First-principles data

PBE predicts that VZr2CN2 (P3m1) has a density of 6.731 g/cm³, a mean distance to the nearest neighbour of 2.207 Å, a lattice constant a of 3.197 Å, a lattice constant c of 7.620 Å and a mean distance from the V site to its 6 nearest neighbours of 2.173 Å.